Simulation summary

| compound | space group | case | theory | remark | result |
|---|---|---|---|---|---|
| amorphous In-Zn-O with In:Zn = 5:1 | - | In atom (neighbours O at 2.13, 2.15, 2.15 and 2.19 Å; H at 2.01 Å; nearest metal Zn at 3.01 Å; 1.67 Å from the defect) at an O vacancy holding one H (charge -1; as H on metal; the missing O was bonded to 3 In; nearest metals In at 1.7 Å, In at 2.0 Å, In at 2.3 Å, In at 2.9 Å and Zn at 3.4 Å) | LAK on r²SCAN geometries | such values missed their lab check, which had only other elements; a learned potential made the glass; the structure isn't a minimum in HSE06; it may ionize in a larger cell; metals trap two of the electrons, and in HSE06 such forms are almost never as stable as charge +1 | ¹¹⁵In NQCC (C_Q) 320 MHz; EFG asymmetry parameter η 0.27 |
| CaMgSi2O6 (amorphous) | - | reaction Si-O + HF → Si-F + H-O of one molecule with one Si-O bond, at one 1.6 Å bond picked for a low transition state, with the attacked Si bonded to 4 O, and the leaving O to 1 Si and 2 Ca at angles of 94° and 134° to the bond | r²SCAN on r²SCAN+rVV10 geometries | the same calculation in r2SCAN+rVV10 missed its lab check on reaction energies; a learned potential made the glass; other bonds change too; the search is unsure in glasses with a metal; the attacked bond doesn't fully break | reaction energy relative to the gas-phase molecule and the pristine glass (negative = exothermic) -0.37 eV |
| ZrSSe (S-Zr-Se upward) on ZrS2, AbC BaC stacked heterobilayer | - | sites lettered from the bottom, anions in capitals, strained to a common lattice | HSE06 on r²SCAN+rVV10 geometries | not checked against measurements | Ev(Γ) vs. top-surface vacuum level -6.413 eV; VBM weight on layer 1 from the bottom 0.00 %; VBM weight on layer 2 from the bottom 100 %; E_CBM(M) − E_vac (top side) -5.108 eV; layer-resolved CBM weight (layer 1, numbered bottom to top) 94 %; layer-resolved CBM weight (layer 2, numbered bottom to top) 6 % |
| SiF2(CH3)2* → SiF2CH3* + CH3* on Pt(111) | - | - | optB88-vdW//rev-vdW-DF2 | not checked against measurements | energy of reaction with all species adsorbed separately -0.88 eV |
| hexagonal NbSi2 | No. 180 | freestanding 1.1-nm-thick (0001)-oriented thin film, 5 atomic layers, 300 K, current along [11-20] | DFT-r2SCAN | not checked against measurements | ballistic conductance per unit width for a Fermi level shift of -0.2 eV 7.48 G₀/nm; ballistic conductance per unit width for a Fermi level shift of -0.1 eV 7.81 G₀/nm; ballistic conductance per unit width for a Fermi level shift of +0.1 eV 6.75 G₀/nm; ballistic conductance per unit width for a Fermi level shift of +0.2 eV 6.59 G₀/nm |
| cubic BN | No. 216 | lattice N atom given an initial recoil energy, bonded to 4 B, 184-atom cell at 0 K, kicked about 3° off [111], 68° from pointing at a bonded neighbour, on a line that passes 0.2 Å from the B atom 4.7 Å ahead, one trajectory after a recoil of 32.6 eV | RPBE on r²SCAN geometries | not checked against measurements | stored defect energy after relaxation 14.33 eV |
| the aqueous cleavage of the Si-Ge bond of Si(GeH3)2(OH)-GeH3 (a cluster model of SiGe) by water (helped by NH3) | - | 3 further explicit waters, etchant at 1 mol/L, direct path with no adduct | ωB97M-V/SMD//B3LYP-D4 | this method missed its lab check | electronic complexation energy (reactant complex minus separated reactants) -46.6 kJ/mol; electronic energy of the first transition state relative to the separated reactants (Si-O forms, Si-Ge breaks and H transfer) 2.2 kJ/mol; electronic energy change from the separated reactants to the intermediate in which the bond is broken and the central atom bears a new group -46.7 kJ/mol; electronic energy of the hydrogen-transfer transition state (TS2) referenced to the infinitely separated reactants -23.6 kJ/mol; Eel(product complex) − Eel(separated reactants) -108.8 kJ/mol |
| cubic SiC | No. 216 | in tension along [221], other stresses relaxed | DFT-r2SCAN | - | small-strain Young's modulus 532 GPa |
| amorphous Ga-Zn-O with Ga:Zn = 2:1 | - | O atom (neighbours Ga at 1.81 Å (which has 4 O), Zn at 1.94 Å (4 O), Zn at 1.96 Å (3 O); 2.27 Å from the defect) at an O vacancy (charge +1; the missing O was bonded to 2 Ga and 2 Zn; nearest metals Zn at 1.8 Å, Zn at 1.8 Å, Ga at 2.1 Å, Ga at 2.4 Å and Ga at 3.5 Å) | DFT-r2SCAN | a learned potential made the glass; this form is never the stable one in HSE06 | s-orbital spin population in the atom's PAW sphere 0.009 electrons; on-site p spin magnetisation within the PAW radius 0.045 electrons |
| SiO2 on Si0.75Ge0.25(001) strained to Si | - | O atom (bonded to 2 Si at 1.59 to 1.70 Å with an angle of 163°; 2.4 Å from the defect's centre; 0.4 Å into the Si0.75Ge0.25 from the interface) at a Ge vacancy (charge -1; spin moment 1 μB; 2.1 Å into the Si0.75Ge0.25 from the interface) in a stack | r²SCAN ΔSCF on HSE06 geometries | atoms' shifts narrowly missed their lab check; one small model of the interface; the alloy is an ordered stand-in; the mean of any spin-split line | change in the same atom's O 1s binding energy on introducing the defect -1.18 eV |
| a bilayer of ZrSSe (S-Zr-Se from the bottom) on SnSe2 in AbC AcB stacking | - | sites lettered from the bottom, anions in capitals, strained to a common lattice | r²SCAN+rVV10 | not checked against measurements | interlayer spacing d (between the facing atomic planes) 3.156 Å; change in electrostatic potential from the bottom vacuum to the top vacuum -104.9 mV; in-plane rigid-layer mode frequency 12.6 1/cm; interlayer breathing frequency ωLB in the rigid-layer model 29.4 1/cm; electron transfer from the bottom layer to the top layer 0.29 ×10¹² cm⁻² |
| β-Si3N4 | - | Tc-on-Si substitution (Tc_Si), charge 0, spin 1/2, about Cs symmetry, nucleus: Si with 4 N at 1.70 to 1.74 Å, 3.01 Å from the atom with the most spin, mean of 2 alike | DD-PBE0 on HSE06 geometries | the isotropic part lacks core polarization | ²⁹Si isotropic hf coupling (Axx + Ayy + Azz)/3 3.36 MHz; ²⁹Si anisotropic hyperfine parameter b (with A∥ = a + 2b) -0.53 MHz |
| Si₂Ge≡Si• centre near the HfO2/SiO2/Si0.75Ge0.25(001) interface, Si0.75Ge0.25 pseudomorphically strained to Si | - | 0.4 Å into the Si0.75Ge0.25 from interface 1, the upper (001) face of Si0.75Ge0.25 against SiO2, total charge 0, reaction: Si-H + H′2 → Si-H′ + HH′ | HISS | one path at one site in one model; the same calculation in HSE06 missed its lab check | energy of the reaction's starting structure, taking the isolated uncharged passivated site plus H2 in vacuum as zero -0.24 eV; final-state energy EFS measured from the neutral passivated site and gas-phase H2 at infinite separation 0.12 eV |
| Si on C's site near the interface of nitrided SiO2 on the polar faces of 4H-SiC | - | 0.4 Å into the 4H-SiC from interface 2, the C face, (000-1), of 4H-SiC against nitrided SiO2, at a site bonded to 1 O + 3 Si | DFT-HSE06 | one site in one model | net magnetic moment (spin only) in charge state +2 0.00 Bohr magnetons; shortest interatomic distance from the Si atom to a bonded neighbour, O, charge state +2 1.634 Å; partial charge of the silicon atom from intrinsic atomic orbitals, charge state +2 1.30 e |
| amorphous In-Zn-O with In:Zn = 1:3 | - | O atom (bonded to 2 In and 2 Zn; 3.60 Å from the defect) at an O vacancy with one H 2.1 Å away (charge -1; as H on metal; the missing O was bonded to 2 In and 2 Zn; the metals nearest to the vacant site are Zn at 1.7 Å, In at 2.0 Å, Zn at 2.3 Å, In at 2.6 Å and Zn at 2.6 Å) | DFT-r2SCAN | such values missed their lab check; a learned potential made the glass; it may ionize in a larger cell; metals trap two of the electrons, and in HSE06 such forms are almost never as stable as charge +1; the sign means little, as η is near 1 | electric quadrupole coupling constant C_Q of the O-17 nucleus -2.42 MHz; EFG asymmetry parameter η 0.98 |
| bare (0001)-oriented Ru | - | band of the wag of H bonded to Ru and Si (mixed with the symmetric Ru-Si stretch of SiH bonded to three Ru; the lower in wavenumber of 2 such; one mode per cell) at the reacting site before the step Cl* + SiH3* → SiH3Cl (earlier: SiH3Cl dissociates at its bond to Cl), 1.0 nm² cell | r²SCAN+rVV10 | - | contribution of the assigned motion to the band 59 % |